First-principles data

## orthorhombic Ta2TiC3 (#71), (001) surface plane, 4.7 Å thick film
r²SCAN results
DOS within ~0.2 eV of EF: 0.645 states/eV per atom

## GeBiSbTe4, neutral V_Te defect (next to 3 Bi) in a sheet, 28-atom simulation cell, with respect to the elemental phases
optB88-vdW results
remark: doubtful: it includes the strain energy of another functional's geometry
defect formation energy: 1.31 eV

## monoclinic TaVO5 (#11)
HSEsol results
theoretical electronic band gap: 3.06 eV

## monoclinic Ge5SiN8 (#6), neutral V_Ge defect (site 1 of 5), supercell of 28 atoms
r2SCANh results
theoretical largest energy gap near the Fermi level: 1.098 eV
theoretical HOMO-LUMO gap: 1.083 eV
net magnetic moment of the simulation cell (spin only): 4 Bohr magnetons
largest single-site spin moment (m_max): 0.668 Bohr magnetons

## LaCu2 (P6/mmm), (10-11) surface, 7.9 Å film
GGA-PBEsol results
workfunction: 3.33 eV

## NiAs-type SnCu, neutral Sn_Cu defect, 32-atom supercell, Cu-rich conditions
PBE+D3(BJ) results
remark: doubtful: it includes the strain energy of another functional's geometry
defect formation energy: 1.50 eV

## monoclinic NiZnS4 (#14)
GGA-PBEsol results
volume per atom: 15.5 Å^3/atom

## tetragonal MgHgS2 (#115), Al_Hg defect, 1-in-8 replacement
r2SCAN+SOC results
remark: doubtful: it includes the strain energy of another functional's geometry
ΔE_sub: -1.35 eV

## trigonal In2PSb (#156), (11-20) surface plane, 8.7 Å thick film
MACE-MPA-0 (machine-learned potential) results
specific surface energy: 0.33 J/m²

## orthorhombic cesium monosilicide (CsSi) (#63), (001) surface plane, 9.7 Å thick film
AM05 results
workfunction: 1.77 eV

## tetragonal hafnium zirconate (HfZrO4) (#88), neutral V_Zr defect, 24-atom simulation cell, with respect to the elemental phases
SevenNet-0 (machine-learned potential) results
defect formation energy: 15.16 eV

## Sr2HfRuO6 (I4/m), F substituting for O (6-fold site), 16.7% F
r²SCAN results
net magnetic moment of the simulation cell (spin only): 1.004 Bohr magnetons
largest single-site spin moment (m_max): 0.782 Bohr magnetons

## orthorhombic PbGe7 (#25), neutral Li_i defect, 32-atom supercell, Pb-rich conditions
r²SCAN results
defect formation energy: 0.05 eV

## hexagonal InAl3C3 (#187), Pb_In defect, 1-in-4 replacement
GGA-PBE results
DOS within ~0.4 eV of EF: 0.285 states/eV per atom

## ScBiSSeTe, neutral V_Se defect (next to 2 Bi and 1 Sc) in a sheet, supercell of 20 atoms
LDA results
geometric thickness (center to center of the outermost atoms): 6.665 Å
average displacement of first-nearest-neighbor atoms away from the defect site: -0.010 Å
maximum host-atom displacement Δr_max: 0.338 Å

## tetragonal CuBiOTe (#129), F_O defect, 1-in-8 replacement
GGA-PBE results
ΔE_sub: -0.16 eV